First-principles data

With r2SCAN, we obtain for Pt<sub>3</sub>La<sub>4</sub> in I-43d, no. 220 a net moment of 0.00 μB per atom.

With HSE06+D3, we obtain for LaTeCl in Pnma a net moment of 0.00 μB per atom.

With r2SCAN, we obtain for MgCu2Ge in Fm-3m a net moment of 0.00 μB per atom.

With r2SCAN, we obtain for TaHg<sub>6</sub>Te<sub>4</sub>F<sub>9</sub> in R3, no. 146 a net moment of 0.00 μB per atom.

Calculations on HfS<sub>3</sub>C<sub>2</sub>N<sub>2</sub> in C2/m, no. 12 with r²SCAN+rVV10 yield a net moment of 0.00 μB per atom.

Calculations on TcSi<sub>2</sub> in I4/mmm, no. 139 with PBE yield a net moment of 0.00 μB per atom.

With HSE06, we obtain for BiLiRb<sub>4</sub>Se in R3m, no. 160 a net moment of 0.00 μB per atom.

Calculations on HgCuLuSe<sub>3</sub> in R3m, no. 160 with PBE yield a net moment of 0.00 μB per atom.

Calculations on Ga<sub>4</sub>CoTi<sub>5</sub> in P4/mmm, no. 123 with r2SCAN yield a net moment of 0.10 μB per atom.

With r2SCAN, we obtain for Ca<sub>3</sub>C<sub>3</sub>S in Cm, no. 8 a net moment of 0.00 μB per atom.

With r²SCAN+rVV10, we obtain for RaPoO<sub>3</sub> in R3c, no. 161 a net moment of 0.00 μB per atom.

With rev-vdW-DF2, we obtain for cinnabar-type HgO a net moment of 0.00 μB per atom.

With r²SCAN+rVV10, we obtain for TlMn<sub>2</sub>AsSe in I4mm, no. 107 a net moment of 0.00 μB per atom.

With r²SCAN+rVV10, we obtain for K4NaBi2 in R-3m a net moment of 0.00 μB per atom.

With r²SCAN+U, we obtain for CrF<sub>2</sub> in P2<sub>1</sub>/c, no. 14 a net moment of 1.33 μB per atom.

Calculations on pyrite FeS<sub>2</sub> in Pa-3, no. 205 with PBEsol yield a net moment of 0.00 μB per atom.

With HSE06, we obtain for Ga<sub>3</sub>SbP<sub>2</sub> in Cc, no. 9 a net moment of 0.00 μB per atom.

With r2SCAN, we obtain for NbPt in Pmma a net moment of 0.00 μB per atom.